{"formula": "(0001)-oriented hexagonal close-packed sodium surface", "case": "thickness t = 9.3 Å", "measured": "Na (Im-3m): mean surface energy 0.28 J/m²", "xc": "r2SCAN+D3(BJ)", "specific surface energy [J/m^2]": 0.3}
{"formula": "(11-20)-oriented rhombohedral AgAl surface", "sg": "R-3m", "case": "thickness t = 8.7 Å", "xc": "PET-MAD-S 1.6 (machine-learned potential)", "specific surface energy [J/m^2]": 1.1}
{"formula": "ZrGeO4", "sg": "I41/a", "case": "(001) surface, 10.7 Å film", "xc": "DFT (LDA)", "remark": "doubtful: it includes the strain energy of another functional's geometry", "specific surface energy [J/m^2]": 1.4}
{"formula": "(100)-oriented orthorhombic WTiSi2 surface", "sg": "Imm2", "case": "thickness t = 7.7 Å", "xc": "DFT-PBEsol", "specific surface energy [J/m^2]": 2.4}
{"formula": "(001)-oriented monoclinic scandium aluminate surface", "sg": "C2/m", "case": "thickness t = 19.2 Å", "xc": "rigid-ion Morse (force field)", "specific surface energy [J/m^2]": 1.3}
{"formula": "rock-salt AgCl", "sg": "Fm-3m", "case": "(001) surface, 8.2 Å film", "xc": "PET-OMAD-S (machine-learned potential)", "specific surface energy [J/m^2]": 0.2}
{"formula": "(010)-oriented orthorhombic ScInN2 surface", "sg": "Pmmn", "case": "thickness t = 4.6 Å", "xc": "DFT-r2SCAN", "specific surface energy [J/m^2]": 1.1}
{"formula": "(100)-oriented monoclinic Mg2ZnO3 surface", "sg": "P21/m", "case": "thickness t = 15.3 Å", "xc": "DFT (LDA)", "specific surface energy [J/m^2]": 3.0}
{"formula": "(11-20)-oriented wurtzite magnesium oxide surface", "sg": "P63mc", "case": "thickness t = 9.9 Å", "measured": "MgO (Fm-3m): surface energy 1.2 J/m² (298 K)", "xc": "DFT-PBEsol", "remark": "doubtful: it includes the strain energy of another functional's geometry", "specific surface energy [J/m^2]": 1.5}
{"formula": "Si4C", "sg": "I-4m2", "case": "(100) surface, 7.0 Å film", "xc": "DFT-PBEsol", "remark": "doubtful: the cells may differ in a second way, such as a distortion that only some of them made, so their differences needn't come from the stated change", "specific surface energy [J/m^2]": 1.3}
{"formula": "K", "sg": "Im-3m", "case": "(111) surface, 12.1 Å film", "measured": "K (Im-3m): mean surface energy 0.12 J/m²", "xc": "revPBE", "specific surface energy [J/m^2]": 0.2}
{"formula": "(10-10)-oriented hexagonal GaVC2 surface", "sg": "P63mc", "case": "thickness t = 5.7 Å", "xc": "optB88-vdW", "remark": "doubtful: it includes the strain energy of another functional's geometry", "specific surface energy [J/m^2]": 1.5}
{"formula": "CSi3", "sg": "P3m1", "case": "(11-20) surface, 8.5 Å film", "xc": "DFT-r2SCAN", "specific surface energy [J/m^2]": 0.9}
{"formula": "In2GaAs2Sb", "sg": "Cm", "case": "(010) surface, 6.4 Å film", "xc": "DFT-PBEsol", "specific surface energy [J/m^2]": 0.5}
{"formula": "(010)-oriented monoclinic HfZrNiP surface", "sg": "P21/m", "case": "thickness t = 3.6 Å", "xc": "DFT-PBE", "specific surface energy [J/m^2]": 2.1}
{"formula": "(010)-oriented orthorhombic WSiC2 surface", "sg": "Pmn21", "case": "thickness t = 19.9 Å", "xc": "DFT-PBEsol", "remark": "doubtful: the cells may differ in a second way, such as a distortion that only some of them made, so their differences needn't come from the stated change", "specific surface energy [J/m^2]": 3.0}